Calculated properties

Within r2SCAN, interstitial C at the asymmetric 61.9° grain boundary (1 -5 5)/(-7 -1 1) (Σ17) in bcc Mo (site ranked 3 of 64 from the most stable by a learned potential, 0.71 solute atoms per nm²) (remark: not checked against measurements) is found to have an energy change on moving the solute from its most stable site in bulk Mo to this site (negative if bound) of -1.82 eV.